Computed values

Crystal	Space group	Method	Result
Ga4AsP3	P-43m	r2SCAN	mean on site force constant (Ga) 167 N/m; mean on site force constant (As) 202 N/m; mean on site force constant (P) 198 N/m
Heusler LuPd$_2$In	Fm$\bar{3}$m	r2SCAN	mean on site force constant (Lu) 120 N/m; mean on site force constant (Pd) 60 N/m; mean on site force constant (In) 101 N/m